Computed values

With LDA, we obtain for the (110) surface of MgTi2Nb (P4/mmm) (11.7 Å film) (remark: doubtful: it includes the strain energy of another functional's geometry) a surface energy of 1.84 J/m².